compound & space group & case & method & remark & result \\
\hline
a 3-atom Ag cluster on monolayer 1T-HfS2 & - & unreacted with the surface & DFT-PBEsol & the same calculation in r2SCAN+rVV10 missed its lab check & energy of the heaped or upright form less the flat-lying form -0.44 eV \\
isolated neutral N–Cu atom pair & - & lowest electronic state found, relative to the separate atoms & scalar-relativistic ωB97M-V & not checked against measurements & interaction energy (1.5 Å apart) -0.910 eV \\
the reaction 3 Mo(CO)6(g) + SiCl4(g) + 2 H2(g) → Mo3Si(s) + 18 CO(g) + 4 HCl(g) & - & - & optB88-vdW//rev-vdW-DF2 & this method missed its lab check, putting depositions too far uphill & electronic reaction energy 17.25 eV; reaction free energy with each gas at 1 bar (200 °C) 5.21 eV; reaction free energy with each gas at 1 bar (300 °C) 2.90 eV; reaction free energy with each gas at 1 bar (400 °C) 0.63 eV \\
polar orthorhombic hafnium dioxide & Pca2_1, no. 29 & carbon dopant on an oxygen site, charge +1, spin 1/2, on the O site with 4 Hf at a mean 2.18 Å, about C1 symmetry, nucleus: Hf with 6 O at 2.05 to 2.25 Å and 1 C at 2.36 Å, 2.36 Å from the atom with the most spin & DFT-HSE06 & the electron may be partly the host's own; the isotropic part lacks core polarization & isotropic ¹⁷⁷Hf hyperfine coupling a 78.2 MHz; axial ¹⁷⁷Hf hyperfine coupling b (A∥ = a + 2b) 8.07 MHz \\
β-ZrF4(100) plus one ZrF4 formula unit & - & reaction Zr* + 4 F* + 4 Al(CH3)3(g) → Zr(CH3)4(g) + 4 AlF(CH3)2(g) at the added Zr atom (originally bonded to 6 F), 1.54 nm² cell & r²SCAN+rVV10 & this method missed its lab check on which materials etch & overall reaction energy per atom removed 3.36 eV \\
elementary step Si2H6* → SiH3SiH2* + H* on the Si-terminated (210) surface of HfSi (cell with b < c < a) & - & - & r²SCAN+rVV10//rev-vdW-DF2 & not checked against measurements & reaction energy (each species adsorbed separately) -0.59 eV \\
Ca/Ta co-substituted wurtzite AlN with cation-site fractions of 4.17% Ca and 2.08% Ta & - & stress-free, one quasi-random Al45Ca2TaN48 cell & DFT-PBEsol & the same calculation in r2SCAN+rVV10 missed its lab check & electromechanical coupling kt² 8.9 % \\
amorphous In-Ga-Zn oxide (In:Ga:Zn = 10:1:1) & - & O atom (bonded to 4 In at 2.16 to 2.27 Å), defect-free, quenched sample 1 & LAK on r²SCAN geometries & such values missed their lab check; a learned potential made the glass; the sign means little, as η is near 1 & quadrupole coupling C_Q of ¹⁷O -2.55 MHz \\
native-oxide model for ruthenium consisting of a disordered RuO2 layer on Ru(0001) with 3.8 OH per square nanometre & - & HfCl4 adsorbed, 1.57 nm² cell & r²SCAN+rVV10 & includes a change of the surface's moments; one patch of a glass that a learned potential made & change in the cell's dipole moment on adsorption (positive if its positive end points outward) -0.51 e Å; change in work function on adsorption 0.59 eV; zero-point correction to the adsorption energy 0.03 eV; harmonic entropy of adsorption (250 °C, 1 bar) -182 J/(mol K) \\
InGaZnO4 & P2/m & vacancy of In next to interstitial H, Ga and Zn ordered in rows, charge -1, spin 1/2, on the In site with 6 O at a mean 2.19 Å, about Cs symmetry, nucleus: Ga with 5 O at 1.87 to 2.20 Å, 4.63 Å from the atom with the most spin, mean of 2 alike & PBEsol on HSE06 geometries & the isotropic part lacks core polarization & isotropic ⁶⁹Ga hyperfine coupling a -9.19 MHz; axial ⁶⁹Ga hyperfine coupling b (A∥ = a + 2b) 0.45 MHz \\
otherwise H-covered Si(001)-2×1 & - & reaction Si2H6(g) → SiH3* + SiH3* (dissociative adsorption) at neighbouring atoms of two dimers in one row (bare Si and bare Si), 2.36 nm² cell & rev-vdW-DF2//r²SCAN+rVV10 & r2SCAN+rVV10 missed its lab check on barriers & activation barrier (from the adsorbed state) 0.14 eV; transition-state energy (relative to the separated reactants) -0.29 eV; reverse barrier 2.46 eV; overall barrier (largest rise from any state to a later one) 0.14 eV \\
clean (0001) surface of ruthenium & - & reaction HfCl4 → HfCl3* + Cl* at a full inhibitor layer of methanesulfonic acid (bound by MeSO3H → CH3SO3* + ½ H2; 5.7 per nm²), less one molecule per cell,, 1.57 nm² cell & r²SCAN+rVV10 & not checked against measurements; a lower path may exist; from a constrained structure, not a true saddle; includes a rearrangement of the surface; the inhibitors move aside, over an unknown barrier; the top may be a constrained point on the way into the layer & transition-state energy (relative to the separated reactants) -0.26 eV; shift of the transition-state energy by the inhibitor (inhibited less uninhibited surface, each at its best site) 2.55 eV \\
interstitial H at the Σ5 (310)[001] symmetric tilt grain boundary in fluorite CoSi2 & - & 1.12 solute atoms per nm² & DFT-r2SCAN & a lower structure may exist & shortest H-Co distance 1.61 Å; shortest H-Si distance 1.93 Å; Bader charge of the H solute -0.23 e; expansion normal to the boundary, relative to the clean one 0.02 Å \\
a free-standing (111) film of 8 cation layers cut from polar orthorhombic (Pca21) ZrO2 & - & polar axis c, with 4 × (O replaced by 2 F) on each face per 46 Å² cell & r²SCAN+rVV10 & not checked against measurements & effective coordination number in cation layer 7 (counted from the polarization's positive face) 6.2; effective coordination number in cation layer 8 (counted from the polarization's positive face) 6.6 \\
amorphous oxide with a metal composition of In:Ga:Zn = 1:4:1 & - & In atom (bonded to 5 O; 3.87 Å from the defect) at an O vacancy (charge 0; the missing O was bonded to 3 Ga; nearest metals Ga at 1.5 Å, Ga at 1.7 Å, Ga at 2.3 Å, Ga at 3.1 Å and Zn at 3.1 Å) & DFT-r2SCAN & such values missed their lab check, which had only other elements; a learned potential made the glass & quadrupole coupling C_Q of ¹¹⁵In -96 MHz; field-gradient asymmetry η 0.38 \\
4H-SiC(0001), with one H on each top Si atom, after adsorbing 2.0 H per nm² & - & removal of one surface atom as SiH4(g), 0.98 nm² cell & rev-vdW-DF2//r²SCAN+rVV10 & not checked against measurements; a rebuilt layer, which a real surface needn't reach; an upper bound; on the hexagonally stacked one of this polytype's two terraces & removal energy (at the easiest site found, with any ligands taken from the surface) 5.62 eV \\